DFT results

Compound	Space group	Method	Mean on site force constant (V) [N/m]	Mean on site force constant (O) [N/m]	Mean on site force constant (F) [N/m]
V3O2F5	Immm	r²SCAN+U	343	250	132